bare InAs(110), band of the antisymmetric C-H stretch of CH3 bonded to N (2 modes per cell) at the reacting site after the step SiMe3(NMe2) → SiMe3* + NMe2*, 1.6 nm² cell by r²SCAN+rVV10 (remark: the product may have lower forms) → harmonic vibrational frequency of the band's lowest mode 3033 cm-1, ω_harm (highest mode of the band) 3046 cm-1, harmonic vibrational frequency for an electric field normal to the surface 3036 cm-1, ω_harm (E ∥ surface) 3043 cm-1
bare (-111) surface of monoclinic HfO2, band of the symmetric C-H stretch of CH3 bonded to Si (the higher in wavenumber of 2 such; 2 modes per cell) at the reacting site after the step SiMe3Cl → SiMe3* + Cl*, in-plane cell area of 1.3 nm² by r²SCAN+rVV10 (remark: such values missed their lab check in r2SCAN+rVV10; the product may have lower forms) → harmonic vibrational frequency of the band's lowest mode 2999 cm-1, ω_harm (highest mode of the band) 3013 cm-1
clean (111) surface of iridium, band of the bend of IrH bonded to 9 Ir (2 modes per cell) at the reacting site before the step Cl* + H* → HCl (earlier: HCl dissociates at a bond to H), in-plane cell area of 1.0 nm² by r²SCAN+rVV10 (remark: such values missed their lab check in r2SCAN+rVV10) → harmonic vibrational frequency of the band's lowest mode 424 cm-1, ω_harm (highest mode of the band) 457 cm-1
SiO2(101) (α-cristobalite, 4.9 single silanols/nm²), band of the bend of OH bonded to Si (mixed with the Si-O stretch of OH bonded to Si; motion of the slab's own bonds; the higher in wavenumber of 2 such; 4 modes per cell) at the reacting site before the step O-SiMe3* + AlCl3 → O-AlCl2* + SiMe3Cl (earlier: SiMe3(NMe2) binds at O-H and loses NMe2 as HNMe2), in-plane cell area of 1.6 nm² by r²SCAN+rVV10 (remark: such values missed their lab check in r2SCAN+rVV10) → harmonic vibrational frequency of the band's lowest mode 964 cm-1, ω_harm (highest mode of the band) 985 cm-1
clean β-Si3N4(0001) surface, band of the rock of CH3 bonded to C (mixed with the rock of CH3 bonded to N; rock of CH2 bonded to C and N; the highest in wavenumber of 3 such; 2 modes per cell) at the reacting site after the step Hf(NEtMe)4 → Hf(NEtMe)3* + NEtMe*, in-plane cell area of 1.5 nm² by r²SCAN+rVV10 (remark: such values missed their lab check in r2SCAN+rVV10; the product may have lower forms) → harmonic vibrational frequency of the band's lowest mode 1214 cm-1, ω_harm (highest mode of the band) 1226 cm-1
otherwise H-saturated Si(110) surface, band of the bend of SiH bonded to three Si (2 modes per cell) beside the reacting site before the step SnH4(g) → SnH3* + H* (at two bonded surface atoms (bare Si and bare Si)), in-plane cell area of 1.3 nm² by r²SCAN+rVV10 → harmonic vibrational frequency of the band's lowest mode 619 cm-1, ω_harm (highest mode of the band) 632 cm-1